According to r2SCAN molecular dynamics, one impact of a neutral 75 eV Ar atom on bare Cu(111) (incident along the normal, aimed at a point 0.1 Å from the middle of the widest gap between the top atoms, on a line that passes 1.36 Å from Cu at the top and 1.47 Å from Cu at the top, slab at 0 K, depths below the host's highest atom, negative above it) (remark: one trajectory, not a mean) has a projectile kinetic energy at 0.7 fs of 75.03 eV, a projectile kinetic energy at 4.1 fs of 74.93 eV, a projectile kinetic energy at 7.5 fs of 74.55 eV, a projectile kinetic energy at 11 fs of 72.95 eV, a projectile kinetic energy at 14.5 fs of 67.00 eV and a projectile kinetic energy at 18.2 fs of 50.47 eV.
At the r2SCAN molecular dynamics level, one impact of a neutral 50 eV Ar atom on adsorbate-free TiN(100) (incident at 75° from the normal, on a line that passes 1.63 Å from N at the top and 1.45 Å from Ti 0.2 Å below the top, slab at 0 K, depths below the host's highest atom, negative above it) (remark: one trajectory, not a mean) shows a projectile kinetic energy at 152 fs of 45.46 eV.
At the r2SCAN molecular dynamics level, one impact of a neutral 50 eV Ar atom on p(2×1)-O/Mo(110) with O at 0.5 ML in 3-fold hollow sites (incident along the normal, aimed at a point 0.1 Å from the middle of the widest gap between the top atoms, on a line that passes 1.57 Å from Mo 0.1 Å below the top and 1.60 Å from Mo 0.1 Å below the top, slab at 0 K, depths below the host's highest atom, negative above it) (remark: one trajectory, not a mean) shows a projectile kinetic energy at 132 fs of 7.28 eV.
At the r2SCAN molecular dynamics level, one impact of a neutral 25 eV Kr atom on initially adsorbate-free p(2×2) asymmetric-dimer Si(100) slab with F added at an areal density of 13.5 nm⁻² (incident along the normal, on a line that passes 0.72 Å from F 1.0 Å above the top and 1.81 Å from Si 0.2 Å below the top, slab at 0 K, depths below the host's highest atom, negative above it) (remark: the total energy wasn't well conserved; one trajectory, not a mean) shows a projectile kinetic energy at 55.9 fs of 6.09 eV, a projectile kinetic energy at 76.8 fs of 2.42 eV, a projectile kinetic energy at 235.9 fs of 1.31 eV, a projectile kinetic energy at 337 fs of 2.14 eV, a projectile kinetic energy at 421 fs of 2.09 eV and a projectile kinetic energy at 541 fs of 2.13 eV.
According to r2SCAN molecular dynamics, one impact of a neutral 25 eV Ar atom on amorphous Al2O3 bearing F, in a rearranged configuration (incident along the normal, aimed at a point 0.1 Å from the highest atom, which is F, on a line that passes 0.07 Å from F 1.3 Å above the top and 0.98 Å from Al at the top, slab at 0 K, depths below the host's highest atom, negative above it) (remark: one trajectory, not a mean; a learned potential made the glass) has a projectile kinetic energy at 100.9 fs of 0.51 eV, a projectile kinetic energy at 142.9 fs of 0.34 eV, a projectile kinetic energy at 181.9 fs of 0.87 eV, a projectile kinetic energy at 237.7 fs of 1.29 eV and a projectile kinetic energy at 264.7 fs of 1.29 eV.
At the r2SCAN molecular dynamics level, one impact of a neutral 15 eV Ar atom on adsorbate-free amorphous InGaZnO4 (incident along the normal, on a line that passes 0.86 Å from O 2.0 Å below the top and 1.02 Å from Zn 2.0 Å below the top, slab at 0 K, depths below the host's highest atom, negative above it) (remark: the total energy wasn't well conserved; one trajectory, not a mean; a learned potential made the glass) shows a projectile kinetic energy at 64.7 fs of 2.45 eV, a projectile kinetic energy at 82.7 fs of 3.20 eV, a projectile kinetic energy at 100.7 fs of 3.22 eV, a projectile kinetic energy at 118.7 fs of 3.22 eV and a projectile kinetic energy at 136.7 fs of 3.20 eV.
At the r2SCAN molecular dynamics level, one impact of a neutral 35 eV Ar atom on rearranged form of amorphous SiO2 with F (incident along the normal, aimed at a point 0.1 Å from the highest atom, which is F, on a line that passes 0.10 Å from F 0.8 Å above the top and 1.02 Å from Si 0.4 Å below the top, slab at 0 K, depths below the host's highest atom, negative above it) (remark: the total energy wasn't well conserved; one trajectory, not a mean; a learned potential made the glass) shows a projectile kinetic energy at 1 fs of 35.00 eV, a projectile kinetic energy at 6 fs of 34.85 eV, a projectile kinetic energy at 11 fs of 32.74 eV, a projectile kinetic energy at 16.6 fs of 18.70 eV, a projectile kinetic energy at 18 fs of 13.84 eV and a projectile kinetic energy at 30.6 fs of 1.39 eV.
According to r2SCAN molecular dynamics, one impact of a neutral 25 eV Xe atom on bare W(110) (incident along the normal, aimed at a point 0.1 Å from the highest W atom, on a line that passes 0.10 Å from W at the top and 1.48 Å from W 2.1 Å below the top, slab at 0 K, depths below the host's highest atom, negative above it) (remark: one trajectory, not a mean) has a projectile kinetic energy at 1.3 fs of 25.05 eV, a projectile kinetic energy at 11.6 fs of 25.07 eV, a projectile kinetic energy at 22.3 fs of 25.05 eV, a projectile kinetic energy at 33 fs of 24.64 eV, a projectile kinetic energy at 44.1 fs of 19.53 eV and a projectile kinetic energy at 54.9 fs of 2.66 eV.
According to r2SCAN molecular dynamics, one impact of a neutral 25 eV Ar atom on β-Si3N4(0001) with 6.0 NH2 and 6.0 NH per nm², after 6.0 exchanges per nm² of NH2 for Cl (incident along the normal, aimed at a point 0.1 Å from the highest Si atom, on a line that passes 1.00 Å from Cl 1.7 Å above the top and 0.10 Å from Si 0.1 Å below the top, slab at 0 K, depths below the host's highest atom, negative above it) (remark: one trajectory, not a mean) has a projectile kinetic energy at 37.6 fs of 8.54 eV, a projectile kinetic energy at 49.6 fs of 3.70 eV, a projectile kinetic energy at 112.5 fs of 1.50 eV, a projectile kinetic energy at 156 fs of 1.80 eV, a projectile kinetic energy at 177 fs of 2.08 eV and a projectile kinetic energy at 214.5 fs of 2.34 eV.
According to r2SCAN molecular dynamics, one impact of a neutral 25 eV Ar atom on single-layer WSe2 (incident along the normal, aimed at a point 0.1 Å from the highest W atom, on a line that passes 1.84 Å from Se at the top and 1.87 Å from Se at the top, slab at 0 K, depths below the host's highest atom, negative above it) (remark: one trajectory, not a mean) has a projectile kinetic energy at 1.2 fs of 25.02 eV, a projectile kinetic energy at 7.1 fs of 24.90 eV, a projectile kinetic energy at 13.1 fs of 24.01 eV, a projectile kinetic energy at 19.2 fs of 20.29 eV, a projectile kinetic energy at 26.4 fs of 11.29 eV and a projectile kinetic energy at 42.9 fs of 0.04 eV.